DFT results

crystal & space group & case & functional & enthalpy relative to the Pmm2 phase [meV per atom] \\
\hline
Ba$_{2}$O$_{6}$TiZr & Fm-3m, cubic & pressurized to 6 GPa & GGA-PBEsol & -18.08 \\